InGaZnO₄ (IGZO) (P2/m), Al-vacancy pair (Al_{Zn}–V_{Zn}), Ga and Zn ordered in rows, charge 0, spin 1/2, about C1 symmetry, nucleus: Al with 5 O at 1.81 to 1.98 Å, part of the defect, 4.08 Å from the atom with the most spin; PBEsol on HSE06 geometries (remark: this charge is never the stable one; the isotropic part lacks core polarization); isotropic hyperfine parameter a for ²⁷Al: -0.28 MHz; ²⁷Al anisotropic hyperfine constant b (A∥ = a + 2b): 0.19 MHz
monoclinic hafnium oxide (P2₁/c), C-S pair (C_{O}–S_{O}), charge 0, on the O site with 3 Hf at 2.04 to 2.14 Å and the O site with 4 Hf at 2.14 to 2.25 Å, atom: Hf with 5 O at 2.05 to 2.33 Å, 1 C at 2.18 Å and 1 S at 2.55 Å, 2.2 Å from the defect; r²SCAN; ground-state q_Bader(Hf): 2.48 e; Δq_Bader(Hf) relative to the pristine bulk: -0.17 e
diamond cubic Si (Fd-3m), Al on Si's site next to Ga on Si's site, charge -1, spin 1/2, about C3v symmetry, nucleus: Si with 3 Si at 2.34 to 2.36 Å and 1 Ga at 2.37 Å, 2.37 Å from the atom with the most spin, mean of 3 alike; PBEsol on HSE06 geometries (remark: the isotropic part lacks core polarization); A_iso(²⁹Si): -2.81 MHz; ²⁹Si dipolar hyperfine coupling T (A∥ = a_iso + 2T): -3.00 MHz
Langmuir–Hinshelwood step Zn(C₂H₅)(a) + H(a) → Zn(a) + C₂H₆(a) on the (110) face of Mo; RPBE//rev-vdW-DF2 (remark: only an estimate, as no saddle converged); E_a relative to separately adsorbed reactants: 1.54 eV
Ru (ruthenium) (P6₃/mmc), interstitial B (Bᵢ) diffusion, at the highest saddle for diffusion along [001], B next to 3 Ru; r²SCAN (remark: rough, from a coarse k-mesh); trace of the relaxation volume tensor: 10.3 Å^3
α-quartz SiO2 (P3221), As on Si's site next to interstitial H, charge +1, spin 1/2, about C1 symmetry, nucleus: As with 4 O at 1.71 to 2.20 Å, part of the defect and with the most spin; HSE06 (remark: this charge is never the stable one; the isotropic part lacks core polarization; in a test radical the isotropic part was over 25% off the all-electron value); ⁷⁵As hyperfine principal component A_1 (ordered by increasing magnitude): 4002 MHz; ⁷⁵As A-tensor principal value (second largest in magnitude): 4024 MHz; principal HFCC A(⁷⁵As), greatest in magnitude: 4354 MHz
wet-etch reaction in which aqueous OH⁻ breaks the Si-Si bond of silicon modeled as a Si(SiH₃)₂(OH)-SiH₃ cluster, 1 further explicit water, etchant at 1 mol/L, associative path; LC-ωPBE-D3(BJ)/SMD//B3LYP-D4 (remark: this method missed its lab check; with so few waters the separated reactants lie too high, so the etchant seems too reactive); free energy of the product complex with respect to the isolated reactants at 25 °C: -94.5 kJ/mol
reaction SiCl2* → SiCl* + Cl* on Si-terminated ZrSi2(021) (axes c < a < b); optB88-vdW//rev-vdW-DF2 (remark: the same calculation in rev-vdW-DF2 missed its lab check; the saddle is mainly another motion than the bond's breaking); activation energy (E_a) relative to the adsorbed reactant state: 0.26 eV; apparent activation barrier, referenced to the gas-phase reactant: -2.01 eV
3C-silicon carbide, O substituting for C, 3C polytype, charge +1, spin 1/2, about Td symmetry, nucleus: Si with 3 C at 1.84 Å and 1 O at 2.02 Å, with the most spin, mean of 4 alike; DD-PBE0 on HSE06 geometries (remark: the cell is far too small for this state; the isotropic part lacks core polarization); A_iso(²⁹Si): -8.46 MHz; ²⁹Si dipolar hyperfine coupling T (A∥ = a_iso + 2T): -5.26 MHz
gaseous NiH, name: nickel monohydride; ωB97X-D3(BJ); Ni–H distance: 1.482 Å
β-Si₃N₄(0001) with 6.0 × 10^14 cm⁻² NH₂ and 6.0 × 10^14 cm⁻² NH, etch step (*N)2(*NH)SiF + COF2(g) → (*N)2SiF2 + *NH(COF) (COF2 breaking the Si-N back bond (to *NH)), 1.50 nm² cell; HSE06-D3(BJ)//r²SCAN+rVV10 (remark: r2SCAN+rVV10 missed its lab check on barriers); intrinsic barrier from the adsorbed state: 2.71 eV; ΔE_TS (relative to the separated reactants): 2.40 eV; activation energy of the reverse reaction: 0.69 eV; overall barrier height, max(E_j − E_i) for state j after state i: 2.71 eV
clean Cu(111), surface Cu atom (bonded to H and 9 Cu, and to Si of the adsorbate; level with the adsorbate-free surface's top heavy atom; one of 3 alike) beside intact adsorbed Si3H8, coverage 1.14 per nm²; r²SCAN ΔSCF on r²SCAN+rVV10 geometries (remark: its lab check passed, but had no case like this; partly dissociated, with a bond stretched by over 18%); Cu 2p3/2 BE (vs. E_F, one-point calibration to experiment): 933.24 eV; Cu 2p3/2 BE shift from the substrate signal: 0.43 eV; initial-state contribution to the substrate-referenced copper 2p3/2 binding-energy shift: 0.61 eV; final-state (screening) contribution to the Cu 2p3/2 binding energy shift from the substrate line: -0.18 eV